Computed values

Pd substituting for Nb in amorphous NbN, site average; RPBE on r²SCAN geometries (remark: not checked against measurements; a learned potential made the glass; some hops end in hardly any well; only 2 sites gave a value; sites were chosen for an easy hop of the host's atom); barrier to hop into a neighbouring Nb vacancy: 0.10 eV
Ru [Fm-3m, No. 225], under uniaxial tension along [110], all other stress components relaxed; r2SCAN meta-GGA (remark: not checked against measurements; in r2SCAN an instability sets in before the peak); engineering tensile strain at the peak stress: 15 %
single O vacancy in the near-interface region of an amorphous SiO2/(010)-oriented β-Ga2O3 structure, 3.7 Å into the β-Ga2O3 from interface 1, at a site bonded to 3 Ga, Fermi level at the VBM of β-Ga2O3, against O2 molecules; HISS (remark: one site in one model; not checked against measurements); formation energy (charge +2): -2.67 eV; formation energy (charge +1): 1.45 eV; formation energy (charge 0): 5.04 eV
amorphous In-Ga-Zn oxide (In:Ga:Zn = 1:3:6), Zn atom (bonded to 4 O; 3.88 Å from the defect) at an O vacancy (charge 0; the missing O was bonded to 2 Ga and 2 Zn; nearest metals Ga at 1.5 Å, Zn at 1.6 Å, Zn at 2.3 Å, Ga at 2.7 Å and Ga at 3.5 Å); r2SCAN meta-GGA (remark: such values missed their lab check; a learned potential made the glass); quadrupole coupling C_Q of ⁶⁷Zn: -25.6 MHz; field-gradient asymmetry η: 0.88
reaction in water of the HF2⁻ anion with the silicon nitride model compound Si(NH2)3-NH2 to break the Si–N bond, microsolvated with 1 extra H2O, 1 mol·L⁻¹ etchant, associative (via adduct); r²SCAN-D4/SMD//B3LYP-D4 (remark: this method missed its lab check; with so few waters the separated reactants lie too high, so the etchant seems too reactive); Gibbs energy of the reactant complex relative to the separated reactants (25 °C): 19.6 kJ/mol; Gibbs energy of the first transition state relative to the separated reactants (Si-F forms, 25 °C): 51.6 kJ/mol; Gibbs energy of the intermediate relative to the separated reactants (adduct, 25 °C): -11.6 kJ/mol; Gibbs energy of the second transition state relative to the separated reactants (Si-N breaks, 25 °C): 13.7 kJ/mol; Gibbs energy of the product complex relative to the separated reactants (25 °C): -43.2 kJ/mol
N_O near the a-HfO2/a-In3GaZn2O8 interface, distance from interface 1 into the amorphous In3GaZn2O8: 0.5 Å; HISS (remark: one site in one model; includes a wider rearrangement of the stack; the same calculation in HSE06 missed its lab check); transition level above valence band of amorphous In3GaZn2O8 (+5/0): 2.01 eV
the gas-phase protolysis MoO2I2 + CH3CH(CH3)OH → MoO2(CH3CH(CH3)O)I + HI; r²SCAN-D4//ωB97X-D3(BJ) (remark: the same calculation in ωB97M-V missed its lab check on activation energies); activation enthalpy at 298 K (from separated reactants, singlet path): 18.8 kJ/mol
the aqueous oxidation of the Si-Si bond of Si(OH)3-SiH2PH2 (a cluster model of phosphorus-doped silicon) by H2O2, 3 further explicit waters, etchant at 1 mol/L, multistep oxidation; ωB97M-V/C-PCM//B3LYP-D4 (remark: this method missed its lab check); Gibbs energy barrier at 25 °C (largest rise from the reactants or any minimum reached first): 98.9 kJ/mol; log10 of the Eyring rate per bond in s⁻¹ (25 °C, 1 mol/L of etchant): -4.5
saddle point for the gas-phase Sn(CH3)4 + AlCl3 → Sn(CH3)3Cl + Al(CH3)Cl2 ligand-exchange reaction, on the singlet surface; ωB97X-D3(BJ); Sn-C distance (breaking bond): 2.68 Å; Sn-C Mayer bond order (breaking bond): 0.32; Al-Cl distance (breaking bond): 2.18 Å; Al-Cl Mayer bond order (breaking bond): 0.88; Sn-Cl distance (forming bond): 2.88 Å; Sn-Cl Mayer bond order (forming bond): 0.29
P2O5-SiO2 glass with an atomic ratio Si:P of 8:1 (model composition Si32P4O74), reaction P-O + CH3OH → P-OCH3 + H-O of one molecule with one P-O bond, a single 1.59 Å bond, picked for its low product energy, between the attacked P (bound to 4 O) and the leaving O (bound to 2 P, bond angle 132°); r²SCAN+rVV10 (remark: not checked against measurements; the glass is a bond-switching model); energy of the molecule beside the bond before it reacts (relative to the free gas and the empty glass): -0.18 eV
β-Si3N4(0001) functionalized with NH2 at 6.0/nm² and NH at 6.0/nm², band of the Si-N stretch of NH2 bonded to Si (mixed with the motion of the slab's own bonds; 3 modes per cell) at the reacting site after the step N-H* + SiMe3(NMe2) → N-SiMe2(NMe2)* + CH4, cell area 1.5 nm²; DFT (PBEsol) (remark: not checked against measurements; the product may have lower forms; rough, from few k-points); infrared intensity (per cell, summed over both in-plane directions): 330 km/mol
K interstitial in a-ZnSnO3, q = +1 e, Fermi level in mid-gap, arithmetic mean over the global-minimum sites of the cells; HSE06 on r²SCAN geometries (remark: not checked against measurements; a learned potential made the glass); solution energy (against a free K atom): -2.91 eV